| Formula | System | Method | Remark | Result |
|---|---|---|---|---|
| SrZrO3 in the perovskite structure with 1 H_i and 1 Zr-site Sc per 8 f.u. | most stable of the configurations tested, unstressed, P1 space group | r2SCAN+rVV10 | not checked against measurements | maximum O displacement from the ideal position 0.54 Å; average bond length at the H sites 0.980 Å; shortest H bond length 0.980 Å; effective CN of H atoms 1 |
| rutile TiO2 with 2 Zn for Ti and 4 Ta for Ti in 12 formula units | lowest arrangement found, stress-free, space group Cmmm | r2SCAN+rVV10 | not checked against measurements | maximum O displacement from the ideal position 0.13 Å |
| RP-phase Sr5Ti4O13 with 1 Sn_Ti per 2 f.u. | fully relaxed, space group C2 | r2SCAN+rVV10 | not checked against measurements | maximum O displacement from the ideal position 0.35 Å |
| perovskite SrTiO3 with 4 Sr replaced by Ca in a supercell of 8 formula units | single quasirandom cell, (111) film, biaxial strain ε∥ = -2%, SG P1 | r2SCAN+rVV10 | not checked against measurements | maximum O displacement from the ideal position 0.41 Å |